Computed values

| Compound | Space group | Theory | Result |
|---|---|---|---|
| In4N3Sb | P3m1, no. 156 | r2SCAN | minimum optical phonon frequency ω_min at the Γ point (imaginary modes negative) 25.61 cm⁻¹ |
| SrHfN2 | P4/nmm | r²SCAN+SOC | E_form -1.6 eV atom⁻¹ |